optB88-vdW//r²SCAN+rVV10 predicts that the reaction [C8H17O3P]H* + MoCl5 → [C8H17O3P]MoCl4* + HCl at a full inhibitor layer of octylphosphonic acid (bound by OctPO3H2 → PC8H18O3* + ½ H2; 5.0 per nm²) on bare TiN(100) surface (1.78 nm² cell) (remark: not checked against measurements) has a ΔEr for forming the adsorbed products from the non-interacting reactants of -0.87 eV and a ΔEr for non-interacting reactants going to non-interacting products of -0.12 eV.